Computed values

amorphous InGaZnO4 of low density (5.53 g/cm³), hydroxyl's O at interstitial H (charge +1) by LAK ΔSCF on r2SCAN geometries (remark: a learned potential made the glass; without the cell's charged background, about 0.2 eV higher per unit of positive charge; some sites aren't minima in HSE06; some sites include a lasting rearrangement of the glass) → average O 1s binding energy shift of 32 sites with respect to the O average in the defect-free film 1.71 eV, ΔBE(O 1s) relative to the O mean in the defect-free film (min of 32 sites) 0.71 eV, O 1s core-level binding energy shift relative to the O average in the defect-free film (maximum over 32 sites) 2.68 eV, ΔE_B(O 1s) averaged over the 5 sites with a first coordination shell of 1 Ga and 2 Zn, measured from the mean O value in the film without defects 2.27 eV, O 1s BE shift vs. the defect-free film's O mean (average of the 4 sites with 2 In as bonded neighbors) 1.40 eV, ΔE_B(O 1s) averaged over the 5 sites with a first coordination shell of 2 In and 1 Zn, measured from the mean O value in the film without defects 1.52 eV